crystal & symmetry & system & functional & surface energy [J/m2] \\
\hline
GaCl2 & Pnna & (001) surface, 9.5 Å film & PET-OMat-S (machine-learned potential) & 0.0 \\
ZnO & P42/mnm & (100) surface, 5.5 Å film & LDA & 1.0 \\
CsLuS₂(11-20) surface & P6₃/mmc, #194 & film thickness 9.9 Å & PET-OMAD-S (machine-learned potential) & 0.5 \\
L12 Fe₃Pt(111) surface & - & film thickness 6.4 Å & MACE-MPA-0 (machine-learned potential) & 1.8 \\